{"compound": "Li6Mg", "space_group": "R-3", "method": "DFT (r2SCAN)", "cell volume per atom [Å³/atom]": 20.9}